Simulation summary

According to r2SCAN+SOC, free holes in BaLa2PdO5 (P4/mbm, no. 127) has a S (300 K, doping 1e+18 cm⁻³) of 741 μV K⁻¹, a S (300 K, doping 1e+19 cm⁻³) of 542 μV K⁻¹, a S (300 K, doping 1e+20 cm⁻³) of 345 μV K⁻¹ and a S (300 K, doping 1e+21 cm⁻³) of 153 μV K⁻¹.